According to DFT (PBEsol), Be4FeSi (F-43m) has a birefringence (extraordinary less ordinary index) of 0.000.

According to DFT (PBEsol), spinel magnesium scandium selenide (No. 227) has a birefringence (extraordinary less ordinary index) of 0.000.

At the SG4 level, Na3GaH6 (Fm-3m) shows a birefringence (extraordinary less ordinary index) of 0.000.

At the HLE16 level, LiScPdGe (No. 216) shows a birefringence (extraordinary less ordinary index) of 0.000.